Computed values

surface reaction CH$_3$OH(ads) → CH$_3$(ads) + OH(ads) on C$_6$H$_6$-covered Mo(321) (1.2 C$_6$H$_6$ per nm²), slab cell with a surface area of 1.67 nm² | optB88-vdW//rev-vdW-DF2 (remark: the same calculation in rev-vdW-DF2 missed its lab check on clean surfaces' barriers; any barrier to entering the layer is left out) | energy of the transition state relative to the gas-phase reactant -0.28 eV
formation of CH3N(CH2)NH2* and H* from (CH3)2NNH2* on the Ru(0001) slab with Cp preadsorbed at a surface density of 1.9 nm⁻², simulation cell of 1.59 nm² in the surface plane | RPBE//rev-vdW-DF2 (remark: any barrier to entering the layer is left out) | energy of the transition state relative to the gas-phase reactant 1.01 eV
reaction Rh(acac)(cod)* → Rh(cyclo[CH2CH2CHCHCH2CHCHCH])(acac)* + H* on Rh(111) precovered with 5.7 NH per nm², 1.57 nm² cell, acac: acetylacetonate, cod: 1,5-cyclooctadiene | r2SCAN+rVV10//rev-vdW-DF2 (remark: the same calculation in rev-vdW-DF2 missed its lab check on clean surfaces' barriers; any barrier to entering the layer is left out; the slab's lower magnetic state isn't used) | energy of the transition state relative to the gas-phase reactant -0.46 eV